Calculated properties

When BiK (P2$_1$/c, #14) is calculated with HSE06, the calculated smallest direct band-gap energy E$_g$,dir is 0.88 eV.
When cesium dititanate (C2/m, #12) is calculated with HSE06, the calculated smallest direct band-gap energy E$_g$,dir is 5.27 eV, the ρ is 4.51 g cm⁻³ and the formation energy with respect to competing phases is -14 meV atom⁻¹.
We ran HSE06 on Na$_2$KAs (Pmmn, #59) and found that its calculated smallest direct band-gap energy E$_g$,dir is 0.68 eV.
When NbSr$_2$N$_3$ (Cmc2$_1$, #36) is calculated with PBE, the calculated smallest direct band-gap energy E$_g$,dir is 2.51 eV.